First-principles data

| compound | symmetry | theory | magnetic moment per atom [Bohr magnetons per atom] |
|---|---|---|---|
| Rh4Pt6NiRu | P-1, No. 2 | DFT-r2SCAN | 0.36 |